First-principles data

tetragonal strontium silver indium germanide SrAgIn2Ge in I4mm by PET-MAD-S 1.6 (machine-learned potential) (remark: without LO-TO splitting) -> highest-frequency Γ mode without LO–TO splitting 200 1/cm
cubic intermetallic Sc2IrCu in Fm-3m by PET-OMAD-S (machine-learned potential) (remark: without LO-TO splitting) -> highest-frequency Γ mode without LO–TO splitting 270 1/cm
orthorhombic intermetallic Ba2Ir2Zn in Immm by GGA-PBEsol (remark: without LO-TO splitting) -> highest-frequency Γ mode without LO–TO splitting 194 1/cm
tetragonal intermetallic LaPdBi2 in P4/nmm by r²SCAN (remark: without LO-TO splitting) -> highest-frequency Γ mode without LO–TO splitting 135 1/cm
tetragonal intermetallic RhSn2 in I4/mcm by PET-OMAD-S (machine-learned potential) (remark: without LO-TO splitting) -> highest-frequency Γ mode without LO–TO splitting 220 1/cm
monoclinic lead tin sulfide Pb3SnS4 in C2/m, (001) biaxial strain, ε∥ = +1.5%, ε⊥ = 0 by SevenNet-l3i5 (machine-learned potential) (remark: without LO-TO splitting) -> highest-frequency Γ mode without LO–TO splitting 227 1/cm
orthorhombic intermetallic W3Rh5 in Amm2, 1.5 GPa by PET-OMat-S (machine-learned potential) (remark: without LO-TO splitting) -> highest-frequency Γ mode without LO–TO splitting 247 1/cm
orthorhombic intermetallic Zr4LiCu in Cmmm by GGA-PBEsol (remark: without LO-TO splitting) -> highest-frequency Γ mode without LO–TO splitting 415 1/cm
trigonal tin germanide SnGe in P3m1 by GGA-PBEsol (remark: without LO-TO splitting) -> highest-frequency Γ mode without LO–TO splitting 248 1/cm
rhombohedral sodium strontium lead chloride Na2SrPbCl6 in R3, +2.25% shear, axes [11-20] and [1-100] by GGA-PBEsol (remark: without LO-TO splitting) -> highest-frequency Γ mode without LO–TO splitting 221 1/cm
rhombohedral calcium titanium antimonide CaTiSb2 in R3m by MACE-MPA-0 (machine-learned potential) (remark: without LO-TO splitting) -> highest-frequency Γ mode without LO–TO splitting 200 1/cm
tetragonal scandium zirconium titanium antimonide ScZrTi2Sb2 in I4mm by HSE (remark: without LO-TO splitting) -> highest-frequency Γ mode without LO–TO splitting 299 1/cm
trigonal Ge3Ga3Sb3SeS2 in P31m, +1% strain applied along the [11-20] axis by HSE06+D3(BJ) (remark: without LO-TO splitting) -> highest-frequency Γ mode without LO–TO splitting 311 1/cm
tetragonal lead titanium niobium oxide Pb2TiNbO6 in P4/mmm, +1% isotropic strain within the (001) plane by HSE (remark: without LO-TO splitting) -> highest-frequency Γ mode without LO–TO splitting 627 1/cm
monoclinic Be2Mg2Se3S in Cm by r²SCAN (remark: without LO-TO splitting) -> highest-frequency Γ mode without LO–TO splitting 514 1/cm
GaSeCl in P21/m by DFT-LDA (remark: without LO-TO splitting) -> highest-frequency Γ mode without LO–TO splitting 420 1/cm